Computed values

Task: estimate the DFT (PBE) result for the (001) facet of orthorhombic iron diantimonide (space group No. 58) (7.8 Å thick layer) (remark: doubtful).
Answer: DOS within ~0.2 eV of E_F 0.818 states/eV per atom

Q: What does r2SCAN meta-GGA give for the (10-10) facet of hexagonal TiCoSi (space group No. 189) (15.6 Å thick layer)?
A: The DOS within ~0.2 eV of E_F is 0.841 states/eV per atom.

Task: estimate the DFT (PBEsol) result for orthorhombic Co2PtAl (space group No. 47).
Answer: DOS within ~0.2 eV of E_F 1.172 states/eV per atom, average Fermi velocity 2.308 10⁵ m/s, spin polarization P close to the Fermi level -62.98 %, VRH shear modulus G 86.17 GPa, Young's modulus (Voigt–Reuss–Hill average) 227.7 GPa and maximum local spin moment 1.144 μ_B

Task: estimate the DFT-LDA result for the (100) facet of orthorhombic TiGeSi (space group No. 43) (6.2 Å thick layer).
Answer: DOS within ~0.2 eV of E_F 0.778 states/eV per atom

Q: What does DFT-LDA give for a (11-20)-oriented film of ZrWC2 (about 9 Å thick, orientation given in the ordered crystal's axes, with molybdenum in place of the outermost tungsten)?
A: The DOS within ~0.2 eV of E_F is 0.589 states/eV per atom.

Task: estimate the DFT (PBEsol) result for a (110)-oriented film of BeAlB (ca. 9 Å thick, outermost aluminum exchanged for magnesium) (remark: doubtful).
Answer: DOS within ~0.2 eV of E_F 0.282 states/eV per atom

Q: What does rVV10 give for a two-dimensional crystal of monoclinic VCr2Se2Te4 (space group No. 12) (number of layers: 1) (remark: doubtful)?
A: The DOS within ~0.2 eV of E_F is 0.418 states/eV per atom and the spin polarization P close to the Fermi level is 33.96 %.

Task: estimate the DFT (PBEsol) result for Pd (space group Fm-3m).
Answer: DOS within ~0.2 eV of E_F 2.121 states/eV per atom and average Fermi velocity 2.953 10⁵ m/s

Q: What does DFT (PBE) give for the (100) facet of tetragonal TiNbO4 (space group No. 119) (7.9 Å thick layer) (remark: doubtful)?
A: The DOS within ~0.2 eV of E_F is 0.274 states/eV per atom.

Q: What does DFT-LDA give for the (001) facet of rock-salt cadmium(II) oxide (9.4 Å thick layer)?
A: The DOS within ~0.2 eV of E_F is 0.175 states/eV per atom.

Task: estimate the DFT (PBEsol) result for the (0001) facet of trigonal AuAg2 (space group No. 164) (14.5 Å thick layer).
Answer: DOS within ~0.2 eV of E_F 0.296 states/eV per atom

Q: What does DFT (PBEsol) give for the (001) facet of C54-titanium disilicide (10.6 Å thick layer)?
A: The DOS within ~0.2 eV of E_F is 0.560 states/eV per atom.

Task: estimate the rVV10 result for a sheet of HfZrSe2Te2 (space group P2/m) (1 layer).
Answer: DOS within ~0.2 eV of E_F 0.147 states/eV per atom

Q: What does r2SCAN meta-GGA give for the (010) facet of orthorhombic ZrTiSi4 (space group No. 38) (7.2 Å thick layer)?
A: The DOS within ~0.2 eV of E_F is 0.639 states/eV per atom.

Task: estimate the DFT (PBE) result for a (100)-oriented film of Nb2Mo3 (around 13 Å thick, {211} surface in the parent cubic setting, substitutional Ta on the outermost Mo sites).
Answer: DOS within ~0.2 eV of E_F 0.871 states/eV per atom

Task: estimate the WC result for B32 lithium aluminide.
Answer: DOS within ~0.2 eV of E_F 0.178 states/eV per atom and average Fermi velocity 5.539 10⁵ m/s